DFT results

formula; symmetry; case; theory; remark; result
tetragonal Cu2BaSe2; I4/mmm; bromine substitutional on selenium, 1/10 substitution; r2SCAN; doubtful: it includes the strain energy of another functional's geometry; substitution energy 0.9 eV
3R-molybdenum disulfide; R3m; 2D form, 2L; LDA; -; hole effective mass (harmonic mean over directions) 0.975 m_e
rhombohedral ordered Ga0.5Al0.5P; R3m; neutral gallium interstitial, vs. pure elements, 28 atoms/cell; PET-OMat-S (machine-learned potential); -; formation energy 3.1 eV
orthorhombic TiSnO4; Cmmm; -; PBE; -; "lattice parameter a 6.706 Å; cell parameter along the b axis 6.731 Å; c 3.098 Å; volumetric mass density 5.476 g cm⁻³; avg. NN distance rNN 2.001 Å; average distance between Ti and its 6 nearest neighbours 1.989 Å"
(110) tetragonal calcium chromate surface; I41/amd; 5.2 Å thick; PBE; doubtful; electron affinity (EA) 4.9 eV
InGa2Al2Sb5; R3m; -; PBE; -; V/N 31 A^3/atom
(110) chalcopyrite copper gallium diselenide surface; -; 7.9 Å thick; r2SCAN+D3(BJ); -; ionisation energy 5.3 eV
monoclinic AlGaInLuO6; Cm; -; SevenNet-0 (machine-learned potential); -; "isotropic shear modulus μ (Hill approximation) 56.99 GPa; E_Hill 145.3 GPa; ω_max(Γ) of the simulation cell 696.7 1/cm; Hill-averaged Poisson ratio 0.275; polycrystalline longitudinal elastic wave velocity vl 5.235 km/s; transverse wave speed cT in a polycrystalline solid 2.916 km/s"
hexagonal NbSiC2; P63mc; gallium substitutional on silicon, 1/8 substitution; PBEsol; -; substitution energy 0.9 eV
kesterite copper zinc germanium selenide; -; boron substitutional on zinc, 1/4 substitution; LDA; -; substitution energy 2.4 eV
(110) orthorhombic Al3Pt2Nb surface; Pmc21; 3.7 Å thick; r2SCAN; doubtful: it includes the strain energy of another functional's geometry; surface energy γ 1.8 J/m²
AuHf2; -; thin film exposing the (001) face, slab thickness of about 12 Å; PBEsol; -; "lattice parameter a 3.205 Å; avg. NN distance rNN 2.916 Å; separation of the outermost nuclei along the surface normal 9.376 Å"
C11b niobium disilicide; I4/mmm; -; PBE; -; "DOS near EF (about ±0.2 eV) 0.314 states/eV per atom; mean carrier speed at the Fermi energy 6.737 10⁵ m/s"
CdIn; Cmmm; (010) surface, 4.7 Å film; PBE; -; "avg. NN distance rNN 3.225 Å; slab thickness d between the centres of the outermost atoms 2.571 Å; min. internuclear distance 3.179 Å"
(110) half-Heusler SnCuMg surface; -; 11.0 Å thick; PBE; doubtful; DOS near EF (about ±0.2 eV) 0.340 states/eV per atom
orthorhombic ordered GeS0.5Se0.5; Pmc21; -; PBEsol; -; conduction-band effective mass 0.23 m_e